Simulation summary

Zn₂TeSe (P3m1), Seᵢ
functional: r2SCAN+rVV10 with HSE06 band edges
remark: further charges may be stable
transition level above valence band (0/-2): 1.36 eV
transition level below conduction band (0/-2): 0.14 eV

ScRh₂Al (Fm-3m), (100) slab, top layer a half layer of Rh, then ScAl
functional: DFT (r2SCAN)
work function: 3.67 eV